strontium indium tantalum oxide (Sr₂InTaO₆) (space group I4/m), Li_Sr center by DD-RSH-CAM (remark: The perfect crystal gains by a distortion that a defect or a carrier set off in another calculation, so it is probably unstable at 0 K, and these numbers are for the undistorted form) => (0/-) thermodynamic transition level above the valence band edge 1.97 eV, (0/-) thermodynamic transition level below the conduction band edge 5.31 eV
Sn₂O(CN₂) (space group Pccn), V_Sn center by r²SCAN with HSE06 band edges => (0/-) thermodynamic transition level above the valence band edge 0.01 eV, (0/-) thermodynamic transition level below the conduction band edge 1.98 eV, (-/2-) thermodynamic transition level above the valence band edge 0.05 eV, (-/2-) thermodynamic transition level below the conduction band edge 1.95 eV
Ba₂NdSbO₆ (space group R-3), K_Ba center by DD-RSH-CAM (remark: 4f levels left out) => (+/0) thermodynamic transition level above the valence band edge 1.52 eV, (+/0) thermodynamic transition level below the conduction band edge 5.62 eV, (0/-) thermodynamic transition level above the valence band edge 1.55 eV, (0/-) thermodynamic transition level below the conduction band edge 5.59 eV
LaAs₂P₃ (space group P2₁/m), Se_P center, atomic position 2e: 0.28, 0.25, 0.93 by r²SCAN with HSE06 band edges (remark: further charges may be stable) => (+/-) thermodynamic transition level above the valence band edge 0.03 eV, (+/-) thermodynamic transition level below the conduction band edge 0.05 eV
TlI-type SnS, F_S center by HSE06 hybrid DFT (remark: By its imaginary polar vibration the perfect crystal would distort at 0 K, and these numbers are for the undistorted form) => (+/0) thermodynamic transition level above the valence band edge 0.56 eV, (+/0) thermodynamic transition level below the conduction band edge 0.00 eV
copper scandium hafnium sulfide (CuScHfS₄) (space group Imma), Al_Hf center by HSE06 hybrid DFT => (0/-) thermodynamic transition level above the valence band edge 0.01 eV, (0/-) thermodynamic transition level below the conduction band edge 0.89 eV
Ge₄SeS₃ (space group P-1), F_Se center by DD-RSH-CAM (remark: further charges may be stable) => (+/-) thermodynamic transition level above the valence band edge 1.13 eV, (+/-) thermodynamic transition level below the conduction band edge 0.49 eV
sinoite (Si₂ON₂), O_N center by r²SCAN with HSE06 band edges (remark: further charges may be stable) => (+/-) thermodynamic transition level above the valence band edge 4.59 eV, (+/-) thermodynamic transition level below the conduction band edge 2.02 eV
BaZn2O3 (space group Immm), Al on Zn's site by HSE06 hybrid DFT => (+/0) thermodynamic transition level above the valence band edge 3.15 eV, (+/0) thermodynamic transition level below the conduction band edge 0.00 eV
alpha-quartz SiO₂, V_Si–V_O pair by HSE06 hybrid DFT (remark: v_O–v_Si(-2) may not be converged) => (-/2-) thermodynamic transition level above the valence band edge 3.99 eV, (-/2-) thermodynamic transition level below the conduction band edge 3.80 eV
BaLa2ZnO5 (space group I4/mcm), O vacancy, site 4c at 0 0 0 by r²SCAN with HSE06 band edges (remark: further charges may be stable) => (2+/0) thermodynamic transition level above the valence band edge 2.96 eV, (2+/0) thermodynamic transition level below the conduction band edge 1.70 eV
K₈At₅Br₃ (space group R-3m), O_Br center by HSE06 hybrid DFT => (+/0) thermodynamic transition level above the valence band edge 1.09 eV, (+/0) thermodynamic transition level below the conduction band edge 2.92 eV, (0/-) thermodynamic transition level above the valence band edge 1.91 eV, (0/-) thermodynamic transition level below the conduction band edge 2.10 eV
YScO2Se (space group P21/m), O vacancy, site 2e at 0.97 0.25 0.1 by r²SCAN with HSE06 band edges (remark: further charges may be stable) => (2+/+) thermodynamic transition level above the valence band edge 1.87 eV, (2+/+) thermodynamic transition level below the conduction band edge 1.38 eV, (+/0) thermodynamic transition level above the valence band edge 2.22 eV, (+/0) thermodynamic transition level below the conduction band edge 1.02 eV
Li3BS3 (space group Pnma), Be on B's site by r²SCAN with HSE06 band edges => (0/-) thermodynamic transition level above the valence band edge 1.35 eV, (0/-) thermodynamic transition level below the conduction band edge 2.79 eV
SrSeO4 (space group P21/c), interstitial H by HSE06 hybrid DFT => (+/-) thermodynamic transition level above the valence band edge 3.54 eV, (+/-) thermodynamic transition level below the conduction band edge 2.42 eV
indium aluminum telluride (InAlTe₃) (space group Cc), dysprosium atom occupying an indium lattice site by HSE06 hybrid DFT (remark: 4f levels left out) => (0/2-) thermodynamic transition level above the valence band edge 1.45 eV, (0/2-) thermodynamic transition level below the conduction band edge 0.16 eV
CsLiSO₄ (space group Pnma), Mg_Li center by r²SCAN with HSE06 band edges (remark: The perfect crystal gains by a distortion that a defect or a carrier set off in another calculation, so it is probably unstable at 0 K, and these numbers are for the undistorted form) => (+/0) thermodynamic transition level above the valence band edge 6.23 eV, (+/0) thermodynamic transition level below the conduction band edge 0.89 eV, (0/-) thermodynamic transition level above the valence band edge 7.08 eV, (0/-) thermodynamic transition level below the conduction band edge 0.05 eV
cadmium beryllium selenide (CdBeSe₂) (space group Pna2₁), N_Se center, 4a (0.05, 0.6, 0.66) by HSE06 hybrid DFT => (+/-) thermodynamic transition level above the valence band edge 0.35 eV, (+/-) thermodynamic transition level below the conduction band edge 2.47 eV
indium phosphide (InP), O_P center by HSE06 hybrid DFT (remark: at or just beyond a band edge in HSE06) => (0/-) thermodynamic transition level above the valence band edge 1.43 eV, (0/-) thermodynamic transition level below the conduction band edge -0.08 eV
BaAgTeF (space group P4/nmm), dysprosium atom occupying a silver lattice site by r²SCAN+rVV10 with HSE06 band edges (remark: 4f levels left out) => (2+/+) thermodynamic transition level above the valence band edge 1.62 eV, (2+/+) thermodynamic transition level below the conduction band edge 0.90 eV, (+/0) thermodynamic transition level above the valence band edge 1.71 eV, (+/0) thermodynamic transition level below the conduction band edge 0.81 eV, (0/-) thermodynamic transition level above the valence band edge 2.18 eV, (0/-) thermodynamic transition level below the conduction band edge 0.34 eV
silver magnesium indium selenide (AgMg₂InSe₄) (space group I-42m), Sr_Ag center by r²SCAN+rVV10 with HSE06 band edges => (+/0) thermodynamic transition level above the valence band edge 2.18 eV, (+/0) thermodynamic transition level below the conduction band edge 0.04 eV
BaP₄Te₂ (space group Pnma), Se_P center, Wyckoff site 4c, atomic coordinates 0.1, 0.25, 0.67 by DD-RSH-CAM => (+/-) thermodynamic transition level above the valence band edge 1.06 eV, (+/-) thermodynamic transition level below the conduction band edge 0.66 eV
10H-ZnS, F_S center, Wyckoff position 2b at (1/3, 2/3, 0.18) by r²SCAN with HSE06 band edges (remark: further charges may be stable) => (+/-) thermodynamic transition level above the valence band edge 2.59 eV, (+/-) thermodynamic transition level below the conduction band edge 0.79 eV
Zn₂Si₂SbAs₃ (space group C2), P_Si center by HSE06 hybrid DFT => (+/0) thermodynamic transition level above the valence band edge 1.12 eV, (+/0) thermodynamic transition level below the conduction band edge 0.27 eV, (0/-) thermodynamic transition level above the valence band edge 1.37 eV, (0/-) thermodynamic transition level below the conduction band edge 0.02 eV
HfZrO4 (space group Cmmm), interstitial H by r²SCAN with HSE06 band edges (remark: further charges may be stable) => (+/-) thermodynamic transition level above the valence band edge 3.96 eV, (+/-) thermodynamic transition level below the conduction band edge 1.33 eV
Sr₅SeS₄ (space group C2/m), F_Se center by r²SCAN+rVV10 with HSE06 band edges (remark: further charges may be stable) => (+/0) thermodynamic transition level above the valence band edge 3.24 eV, (+/0) thermodynamic transition level below the conduction band edge 0.05 eV
2H-WSe₂, N_Se center by r²SCAN+rVV10 with HSE06 band edges => (0/-) thermodynamic transition level above the valence band edge 0.28 eV, (0/-) thermodynamic transition level below the conduction band edge 1.22 eV
ZnGa₂O₄ spinel, Oᵢ center by HSE06 hybrid DFT (remark: further charges may be stable) => (+/0) thermodynamic transition level above the valence band edge 1.22 eV, (+/0) thermodynamic transition level below the conduction band edge 3.18 eV, (0/-) thermodynamic transition level above the valence band edge 4.24 eV, (0/-) thermodynamic transition level below the conduction band edge 0.16 eV, (-/2-) thermodynamic transition level above the valence band edge 4.26 eV, (-/2-) thermodynamic transition level below the conduction band edge 0.14 eV
calcium lanthanum gallium sulfide (CaLaGa₃S₇) (space group P2₁), Y_Ca center by r²SCAN with HSE06 band edges => (+/-) thermodynamic transition level above the valence band edge 2.72 eV, (+/-) thermodynamic transition level below the conduction band edge 0.61 eV
BaMo₄O₈(PO₄)₂ (space group I-42m), Pr_Ba center by r²SCAN with HSE06 band edges (remark: further charges may be stable; 4f levels left out) => (+/0) thermodynamic transition level above the valence band edge 1.76 eV, (+/0) thermodynamic transition level below the conduction band edge 1.45 eV
rock salt LaP, Zr_La center by r²SCAN+rVV10 with HSE06 band edges => (+/0) thermodynamic transition level above the valence band edge 0.12 eV, (+/0) thermodynamic transition level below the conduction band edge 0.00 eV
BaZnPF (space group P4/nmm), V_F center by HSE06 hybrid DFT => (+/0) thermodynamic transition level above the valence band edge 1.21 eV, (+/0) thermodynamic transition level below the conduction band edge 0.01 eV